DFT results

amorphous SiO₂ surface with 4.1 OH groups per nm², band of the Si-H stretch of SiH3 bonded to O (the higher in wavenumber of 2 such; one mode per cell) at the reacting site before the step O-H* + O-SiH3* → (O)2SiH2* + H2 (earlier: SiH3(NiPr2) binds at O-H and loses NiPr2 as HNiPr2), 1.5 nm² cell | rev-vdW-DF2 (remark: one small patch, and a learned potential made the glass) | bond length averaged over the stretching bonds: 1.489 Å